CsSmS2 [R-3m]
functional: HSE06
remark: 4f levels left out
calculated band gap: 2.91 eV

Na3VO4 [P-421c]
functional: HSE06
calculated band gap: 5.21 eV

Rb2PdH6 [Fm-3m]
functional: HSE06
calculated band gap: 4.50 eV

LaCuS2 [P21/c]
functional: HSE06
calculated band gap: 2.20 eV

HoSbTe [Cmcm]
functional: PBE
remark: 4f levels left out
calculated band gap: 0.00 eV

BaAgBi [P63/mmc]
functional: HSE06
calculated band gap: 0.00 eV

glaserite-type Na2BaMg(PO4)2 [P-3m1]
functional: DD-r2SCANH with spin-orbit coupling
calculated band gap: 9.19 eV

K2MoO4 [Pna21]
functional: r2SCAN
calculated band gap: 4.99 eV

KLiTe [P4/nmm]
functional: an optimally tuned hybrid with spin-orbit coupling
calculated band gap: 4.17 eV

Ni3Sn-type LaAl3 [P63/mmc]
functional: r2SCAN
calculated band gap: 0.00 eV

HoNi4P2 [P42/mnm]
functional: r2SCAN
remark: 4f levels left out
calculated band gap: 0.00 eV

RhCu6Au [Immm]
functional: r2SCAN
calculated band gap: 0.00 eV